MnPt10 (C2/m) by r²SCAN (remark: doubtful: it includes the strain energy of another functional's geometry) => enthalpy of formation -0.19 eV atom⁻¹
LaScOS2 (P4/nmm) by MACE-MPA-0 (machine-learned potential) => volume 20.5 A^3/atom
SrCu2SiTe4 (I222) by PET-MAD-S 1.6 (machine-learned potential) (remark: without LO-TO splitting) => ω_max(Γ) 354 cm⁻¹
C8H8ClNO6 (P-1), P = 2 GPa by LDA => theoretical E_g^dir 2.566 eV
Bi2S3O10 (C2/c) by MACE-MPA-0 (machine-learned potential) => minimum optical phonon frequency ω_min at the Γ point (imaginary modes negative) 40.19 cm⁻¹
KAlO2 (Pbca), +1.6% biaxial strain in the (001) plane, other dimensions held by DD-r²SCANH => theoretical VBM–CBM gap 7.94 eV
Zr4NiPt3Ge4 (Pm) by r²SCAN => density 10.73 g/cm3, average nearest-neighbor distance ⟨d_NN⟩ 2.585 Å, lattice parameter a 6.667 Å, b-axis lattice constant 3.957 Å, unit-cell parameter c 7.622 Å, interaxial angle β in the conventional cell 90.28 deg
Ba3PbSn2O9 (P-3m1) by GGA-PBEsol => DOS near E_F (about ±0.4 eV) 0.322 states/eV per atom
GaBN2 (P-4m2) by M05-2X => theoretical E_g^dir 7.828 eV
Ga2AsTe (P63/mmc) by MACE-MPA-0 (machine-learned potential) => enthalpy of formation -0.16 eV atom⁻¹
TiNbW2Al12 (Pmmm) by SCAN => DOS near E_F (about ±0.4 eV) 0.317 states/eV per atom
Ca4Ag3Ge (R-3m), P = 3 GPa by r²SCAN => volume 23.2 A^3/atom